Calculated properties

SevenNet-0 (machine-learned potential) predicts that LuAl3O6 in R3, rhombohedral has a bulk elastic modulus of 190 GPa.
MACE-MPA-0 (machine-learned potential) predicts that CrMoN2 in Pmm2, orthorhombic has a bulk elastic modulus of 346 GPa.
DFT (PBEsol) predicts that ordered Hf0.5Zr0.5C in P4/mmm, tetragonal (at the lattice parameters of HfTiC2) has a bulk elastic modulus of 374 GPa.
PET-OMAD-S (machine-learned potential) gives K4PbTe3 in I4/mcm a bulk elastic modulus of 18 GPa.